Simulation summary

transition-state theory on r2SCAN+rVV10 (no better than guessing on published processes) gives the initial uptake of bis(cyclopentadienyl)dihydridomolybdenum after the inhibitor aniline (100 Pa; a full layer wherever it stays) on bare Mo(110) versus amorphous Si3N4 with 4.3 NH2 and 4.3 NH per nm² (precursor at 10 Pa) (remark: this method missed its lab check on sticking probabilities; first steps on ideal surfaces, not a film's selectivity; one patch of a glass that a learned potential made; the slab has a lower form; this approach missed its lab check on selectivity; uptake on Mo(110) is rough) an orders of magnitude by which uptake on Mo(110) is faster than on Si3N4 at 150 °C of -1.2, an orders of magnitude by which uptake on Mo(110) is faster than on Si3N4 at 250 °C of -0.9 and an orders of magnitude by which uptake on Mo(110) is faster than on Si3N4 at 350 °C of -0.7.